## Dy$_2$O$_2$Se [P-3m1, #164]
HSEsol results
volume: 16.9 Å³/atom

## BaP$_2$HfO$_6$ [R-3, #148]
mBEEF results
volume: 15.3 Å³/atom

## Ti$_3$CrN$_4$ [R-3m, #166]
r2SCAN results
net moment: 0.26 μB/atom

## Hf$_2$Mo$_2$C$_3$ [R-3m, #166]
r2SCAN results
energy of formation: -0.33 eV/atom

## V$_4$Rh$_4$As$_3$P [Pm, #6], lattice parameters set to Nb$_4$Rh$_4$As$_3$P values
HSE06 results
density of states within about 0.4 eV of the Fermi level: 0.325 states/eV per atom
spin polarisation near the Fermi level: -14.19 %
largest spin moment on one atom: 2.321 μB

## Pb$_2$ErSbO$_6$ [Fm-3m, #225]
MACE-MPA-0 (machine-learned potential) results
lowest optical phonon at the zone centre (negative if imaginary): -165.8 cm⁻¹

## Au$_3$SbO$_6$ [Cmmm, #65]
SevenNet-l3i5 (machine-learned potential) results
volume: 14.5 Å³/atom

## ZnHg$_2$SSe$_2$ [Cmc2$_1$, #36]
PET-MAD-S 1.6 (machine-learned potential) results
volume: 25.9 Å³/atom

## Ir$_7$Mn$_2$ [P-31m, #162]
PET-OMat-S (machine-learned potential) results
remark: not the ground state
lowest optical phonon at the zone centre (negative if imaginary): 74.68 cm⁻¹

## Sr$_2$RuS$_4$ [I4/mmm, #139], under 4 GPa
SCAN+rVV10 results
volume: 21.5 Å³/atom

## Mn$_2$HgS$_2$Te [I-4m2, #119]
r2SCAN results
remark: not the ground state
largest spin moment on one atom: 4.335 μB

## La$_2$RhPt$_3$Pb$_4$ [P-4m2, #115]
BEEF-vdW results
remark: doubtful: it includes the strain energy of another functional's geometry
energy of formation: -0.44 eV/atom